Q: What does LDA give for the (110) face of orthorhombic tridymite (O<sub>2</sub>Si) (C222<sub>1</sub>) (t<sub>film</sub> = 4.4 Å)?
A: The electron affinity χ is 2.44 eV.
Measurements on O2Si (amorphous) find an electron affinity of 0.9 eV (300 K, approximate).

Task: estimate the r²SCAN result for the (0001) surface of α-quartz GeO2 (P3121) (11.5 Å film) (remark: doubtful: it includes the strain energy of another functional's geometry).
Answer: surface energy per unit area 0.54 J m-2

Task: estimate the GGA-PBE result for neodymium substituting for cerium in B<sub>6</sub>Ce (Pm-3m) (1 of 4 replaced).
Answer: ΔE<sub>sub</sub> 0.00 eV

Q: What does GGA-PBE give for antimony substituting for lead (site 2 of 4) in ordered PbSe<sub>0.125</sub>Te<sub>0.875</sub> (C2/m) (12.5% Sb substitution)?
A: The unit cell dimension a is 29.73 angstrom, the b lattice parameter is 4.594 angstrom, the c-axis lattice parameter is 8.061 angstrom, the average of the 6 shortest interatomic distances from the doping site is 3.158 angstrom and the change in average atomic volume is -1.028 %.

Q: What does GGA-PBE give for the neutral aluminum vacancy in ordered Al<sub>0.75</sub>In<sub>0.25</sub>N (Pm-3m) (32-atom supercell)?
A: The mean outward relaxation of the nearest neighbours around the defect is 0.192 angstrom and the largest atomic shift in the host crystal is 0.210 angstrom.

Q: What does PBE+D3(BJ) give for an isolated sheet of HfNPPb (R3m) (1L)?
A: The near-Fermi-level density of states (DOS, window half-width ≈ 0.2 eV) is 0.353 states/eV per atom.

Task: estimate the r²SCAN result for Ge<sub>3</sub>N<sub>8</sub>Si<sub>2</sub>Sn (Pm) (remark: doubtful: the cell and its end members may not have kept one structure).
Answer: mixing energy relative to Ge<sub>3</sub>Si<sub>3</sub>N<sub>8</sub> and Ge<sub>3</sub>Sn<sub>3</sub>N<sub>8</sub> in the P-6 structure 60.36 meV per atom

Q: What does HSEsol give for the (110) face of zinc-blende Si<sub>0.5</sub>Ge<sub>0.5</sub> (H-passivated thin film, t = 5.9 Å)?
A: The computed band gap is 2.15 eV.
In the lab, Si0.5Ge0.5 (alloy, amorphous) shows an optical gap of 1.43 eV (film, hydrogenated a-Si,Ge:H, about 50 at.% Ge, magnetron sputtered, Tauc plot).

Task: estimate the GGA-PBEsol result for Hg<sub>3</sub>S<sub>4</sub>Se<sub>2</sub>Zn<sub>3</sub> (P1).
Answer: calculated density 6.489 g/cm³, average distance from each atom to its closest neighbor 2.395 angstrom, unit cell dimension a 6.955 angstrom, b lattice parameter 6.968 angstrom, c-axis lattice parameter 7.007 angstrom and average nearest-neighbor distance around Hg (CN = 4) 2.567 angstrom

Q: What does PBE+D3(BJ) give for the (111) face of antifluorite Rb<sub>2</sub>Se (t<sub>film</sub> = 9.2 Å)?
A: The surface energy per unit area is 0.23 J m-2.

Task: estimate the LDA result for Al<sub>2</sub>AsI (Cm) (remark: doubtful: it includes the strain energy of another functional's geometry).
Answer: ΔH<sub>f</sub> -0.28 eV/atom

Task: estimate the LDA result for a (001) film of HfNi (about 8 Å thick, with Zr for the outermost Hf).
Answer: near-Fermi-level density of states (DOS, window half-width ≈ 0.2 eV) 0.852 states/eV per atom